| crystal | functional | remark | hop frequency per pathway in the easiest direction at 25 °C [s⁻¹] | hop frequency per pathway in the easiest direction at 100 °C [s⁻¹] | hop frequency per pathway in the easiest direction at 250 °C [s⁻¹] | hop frequency per pathway in the easiest direction at 400 °C [s⁻¹] |
|---|---|---|---|---|---|---|
| Cu adatom on a pseudomorphic monolayer of Pd on Cu(111) | transition-state theory on RPBE | not checked against measurements; the adatom is metastable, as it's lower once it enters or rearranges the surface; the adatom is partly embedded, or the surface buckles under it; the added element's arrangement is assumed; the prefactor is assumed, and may be tenfold off; only a scale, as the barrier is under 3 kT | 1e+12 | 1.8e+12 | 3.8e+12 | 6.2e+12 |
| single Ru adatom on a pseudomorphic Ir bilayer on Ru(0001) | transition-state theory on PBEsol with r²SCAN+rVV10's prefactor | not checked against measurements; functionals disagree on its spin; the added element's arrangement is assumed | 150000 | 4.2e+06 | 1.9e+08 | 1.6e+09 |
| one W adatom on W(110) with substitutional Zn at x = 0.25 in the first atomic layer | transition-state theory on PBEsol with r²SCAN+rVV10's prefactor | not checked against measurements; the added element's arrangement is assumed | 1.1e-19 | 2.1e-13 | 3.2e-06 | 0.030 |
| single Ru adatom on Ta(110) with 0.25 ML Sn substituted into the top layer | transition-state theory on PBEsol with r²SCAN+rVV10's prefactor | not checked against measurements; probably depends on the cell's size; the added element's arrangement is assumed | 3e-15 | 7.7e-10 | 0.0011 | 2.9 |